PBEsol run on HfNbCSi (space group P-3m1) finished: formation energy = -0.8 eV per atom
r²SCAN+rVV10 run on Zr3Ru3Ge2Si (space group P-62m) finished: formation energy = -1.0 eV per atom
r2SCAN run on Nb5CoZn4 (space group P4/mmm, no. 123) finished: formation energy = -0.1 eV per atom
r²SCAN+rVV10 run on TaPtSi (space group Pnma, no. 62) finished: formation energy = -0.8 eV per atom
r²SCAN-L run on Sn2Cd3SeTe4 (space group I4mm, no. 107) (remark: doubtful: it includes the strain energy of another functional's geometry) finished: formation energy = -0.4 eV per atom
PET-OMAD-S (machine-learned potential) run on In7P5As2 (space group I-4m2, no. 119) finished: formation energy = -0.2 eV per atom
r2SCAN run on Y2MnNi4As3 (space group P-4m2, no. 115) finished: formation energy = -0.8 eV per atom
HSE06 run on W2Co3PtNi2 (space group Pmm2, no. 25) finished: formation energy = 0.4 eV per atom
r2SCAN run on CuTeBiSe (space group R3m, no. 160) finished: formation energy = -0.1 eV per atom
r2SCAN run on Zr2CoSb (space group P21/m) finished: formation energy = -0.6 eV per atom
PBEsol run on Ta3Ir4Ag (space group P4/mmm, no. 123) finished: formation energy = -0.4 eV per atom
BEEF-vdW run on ZrPtNi3Pd (space group Cm), Cm order with 42% unlike pairs (remark: doubtful: it includes the strain energy of another functional's geometry) finished: formation energy = -0.5 eV per atom
MACE-MPA-0 (machine-learned potential) run on MgPbSnSe3 (space group P3m1, no. 156) finished: formation energy = -0.7 eV per atom
PET-OMAD-S (machine-learned potential) run on Mo3Ir2 (space group P4/mmm, no. 123) finished: formation energy = -0.2 eV per atom
LDA run on K2ZrTaS6 (space group Fm-3m, no. 225) finished: formation energy = -1.3 eV per atom
AM05 run on PbZn2S3 (space group P3m1) (remark: doubtful: it includes the strain energy of another functional's geometry) finished: formation energy = -0.5 eV per atom